DFT results

FeO4Ta (001) (#14), 7.6-Å-thick slab by r2SCAN meta-GGA (remark: not the ground state) => surface energy 1.42 J/m2
FeB-type TiSi (Pnma), (100) surface, 6.5 Å film by PET-MAD-S 1.6 (machine-learned potential) => surface energy 2.68 J/m2
YAuGe (P63mc), (11-20) surface, 4.5 Å film by PET-OMat-S (machine-learned potential) => surface energy 1.10 J/m2
HgMg3S2Se2 (P3m1), (11-20) surface, 6.2 Å film by MACE-MPA-0 (machine-learned potential) => surface energy 0.39 J/m2
ordered CoGe0.5Si0.5 (001) (#4), 13.5-Å-thick slab by GGA-PBE (remark: doubtful: it includes the strain energy of another functional's geometry) => surface energy 1.77 J/m2
marcasite-type OsP2 (010), 11.8-Å-thick slab by GGA-PBEsol => surface energy 2.14 J/m2
CNTi3V (100) (#44), 4.1-Å-thick slab by PET-OMAD-S (machine-learned potential) => surface energy 2.20 J/m2
C2TaV (110) (#123), 10.8-Å-thick slab by DFT-LDA (remark: doubtful: it includes the strain energy of another functional's geometry) => surface energy 1.84 J/m2
hexagonal Si2W (0001) (#180), 11.1-Å-thick slab by PET-OMat-S (machine-learned potential) => surface energy 1.62 J/m2
ordered Hf0.5Zr0.5O2 (010) (#11), 7.1-Å-thick slab by r2SCAN+rVV10 (remark: doubtful: it includes the strain energy of another functional's geometry) => surface energy 1.50 J/m2
Pd3Zn (0001) (#194), 4.5-Å-thick slab by PW91 (remark: doubtful: it includes the strain energy of another functional's geometry) => surface energy 1.20 J/m2
EuZn3 (110) (#225), 4.7-Å-thick slab by GGA-PBEsol => surface energy 0.81 J/m2
NiAs-type STi (10-10), 8.5-Å-thick slab by GGA-PBE => surface energy 1.07 J/m2
Al2CaSi2 (11-20) (#164), 8.3-Å-thick slab by PET-MAD-S 1.6 (machine-learned potential) => surface energy 1.04 J/m2
CoMo (101) (#123), 12.8-Å-thick slab by SevenNet-0 (machine-learned potential) => surface energy 2.35 J/m2
β-Ge3N4 (P63/m), (0001) surface, 4.7 Å film by WC (remark: doubtful: it includes the strain energy of another functional's geometry) => surface energy 2.11 J/m2
BaHfN2 (11-20) (#160), 9.1-Å-thick slab by PET-OMat-S (machine-learned potential) => surface energy 0.60 J/m2
NbO5Ta (010) (#11), 3.8-Å-thick slab by GGA-PBEsol => surface energy 0.60 J/m2
IMgPZn (11-20) (#156), 4.3-Å-thick slab by GGA-PBE (remark: doubtful: it includes the strain energy of another functional's geometry) => surface energy 0.25 J/m2
NiPt (R-3m), (11-20) surface, 8.1 Å film by MEAM (force field) => surface energy 2.10 J/m2
BiGe2SbTe5 (010) (#8), 9.1-Å-thick slab by GGA-PBEsol => surface energy 0.27 J/m2
rock salt BaO (001) (#225), 11.0-Å-thick slab by SCAN (remark: doubtful: it includes the strain energy of another functional's geometry) => surface energy 0.40 J/m2
wurtzite InP (11-20), 10.4-Å-thick slab by vdW-DF-cx (remark: doubtful: it includes the strain energy of another functional's geometry) => surface energy 0.71 J/m2; vs experimental value: InP (F-43m): surface energy = 0.86 J/m² ((110) face, fracture surface energy)
WMo (Cmme), (010) surface, 6.7 Å film by r2SCAN meta-GGA (remark: doubtful: it includes the strain energy of another functional's geometry) => surface energy 3.33 J/m2